## interstitial H in amorphous InGaZnO4 (cooled at 3 K/ps), mean over samples
r2SCAN + transition-state theory results
remark: a learned potential made the glass; the activation energy is too high, to judge by measurements
activation energy for defect diffusion (charge +1, 100–400 °C): 1.20 eV